We ran B2GP-PLYP-D3(BJ)//ωB97X-D3(BJ) on the gas-phase dissociative electron attachment e⁻ + HfCl3(NEt2) → HfCl3 + NEt2⁻ (remark: not checked against measurements) and found that its 0 K thermochemical threshold energy is 3.70 eV.
When neutral loss of CH on electron ionization of gaseous C2H3 (products: CH2⁺ + CH + 2 e⁻) (parent molecule: vinyl radical) is calculated with CCSD(T)//ωB97X-D3(BJ) (remark: not checked against measurements), the 0 K thermochemical threshold energy is 17.33 eV.